Simulation summary

O vacancy in the vicinity of the a-InGaZnO$_4$/a-SiO$_2$ interface, 0.8 Å into the amorphous InGaZnO4 from interface 1, total charge 0, reaction: among the atoms of the O vacancy + H2, a step that breaks Ga-H, In-O, In-O, In-Si and O-H and forms Ga-H, In-O, In-O and Si-H by HISS + transition-state theory with a kT/h prefactor (remark: one path at one site in one model; a more direct path may be much lower; not checked against measurements) → log10 of the forward rate constant (s⁻¹) from the ZPE-corrected barrier at 125 °C -5.9, log10 of the forward rate constant (s⁻¹) from the ZPE-corrected barrier at 400 °C 2.0, log10 of the backward rate constant in s⁻¹, including ZPE correction, at 125 °C -11.0, log10 of the backward rate constant in s⁻¹, including ZPE correction, at 400 °C -1.0
non-crystalline In–Ga–Zn oxide with [In]:[Ga]:[Zn] = 2:1:1, Zn atom (neighbours O at 1.92, 1.99, 2.02 and 2.19 Å; nearest metal Zn at 2.88 Å; 1.98 Å from the defect) at an O vacancy (charge +1; the missing O was bonded to 2 In and 2 Zn; nearest metals Zn at 1.9 Å, Zn at 2.0 Å, In at 2.4 Å, In at 2.5 Å and Ga at 3.3 Å) by LAK on r2SCAN geometries (remark: a learned potential made the glass; it may ionize in a larger cell; this form is never the stable one in HSE06) → s-projected atomic spin population (PAW sphere) 0.014 electrons, p-electron spin moment of the atom within its PAW sphere 0.011 electrons, local d spin magnetization in the PAW sphere 0.007 electrons